When BiGaWO₆ (bismuth gallium tungsten oxide) (No. 163) is calculated with r2SCAN shifted to the HSE06 gap, the zero-frequency electronic refractive index is 2.37, the optical dielectric constant is 5.59, the refractive index at a wavelength of 589 nm is 2.50, the optical anisotropy Δn in the long-wavelength limit is 0.020, the double refraction for 589 nm light is 0.047 and the Abbe number is 13.

We ran r2SCAN shifted to the HSE06 gap on Ca₄SiP₄ (No. 218) and found that its zero-frequency electronic refractive index is 2.79, its optical dielectric constant is 7.77, its refractive index at a wavelength of 589 nm is 3.28, its direct absorption onset at α = 1 μm⁻¹ is 2.15 eV, its theoretical blueshift of the absorption onset from the bandgap is 0.21 eV and its direct absorption onset at α = 10 μm⁻¹ is 2.53 eV.